[harmonic transition-state theory on r²SCAN+rVV10//rev-vdW-DF2] AlH3(N(CH3)3)* → AlH3* + N(CH3)3* on Rh(111) precovered with 9.9 F per nm², slab area 1.01 × 10⁻¹⁴ cm² per cell (remark: the same calculation in rev-vdW-DF2 missed its lab check on clean surfaces' barriers; an adsorbed state may be short-lived; it may split as it lands; the energy of spin polarization is rev-vdW-DF2's; the slab's lower magnetic state isn't used; may be too fast, as any rise to the separated fragments isn't counted): base-10 logarithm of the forward reaction rate constant in s⁻¹ at 200 °C = -12.2, base-10 logarithm of the forward reaction rate constant in s⁻¹ at 300 °C = -7.6, base-10 logarithm of the forward reaction rate constant in s⁻¹ at 400 °C = -4.4
[harmonic transition-state theory on RPBE//rev-vdW-DF2] Ir(cyclo[CCH2CH2CHCHCH2CH2CH])(MeCp)* ⟶ Ir(MeCp)* + cyclo[CCH2CH2CHCHCH2CH2CH]* over iridium(211) (remark: an adsorbate's ring lies on the surface, and has nearly left its metal): base-10 logarithm of the forward reaction rate constant in s⁻¹ at 200 °C = 12.4, base-10 logarithm of the forward reaction rate constant in s⁻¹ at 300 °C = 12.5, base-10 logarithm of the forward reaction rate constant in s⁻¹ at 400 °C = 12.5
[harmonic transition-state theory on RPBE//rev-vdW-DF2] the reaction Ru(Me-amd)2(CO)2* → Ru(CH3NC(CH3)NCH2)(Me-amd)(CO)2* + H* on Ru(0001) precovered with 1.3 Me-amd per nm², 1.59 nm² cell, Me-amd: N,N'-dimethylacetamidinate (remark: the search may have missed a lower arrangement of the layer; may be too fast, as any rise to the separated fragments isn't counted): base-10 logarithm of the forward reaction rate constant in s⁻¹ at 200 °C = 9.0, base-10 logarithm of the forward reaction rate constant in s⁻¹ at 300 °C = 9.7, base-10 logarithm of the forward reaction rate constant in s⁻¹ at 400 °C = 10.2, log10 of the unblocked reaction probability per gas-surface encounter at 300 °C (no blocking by the layer) = -15.1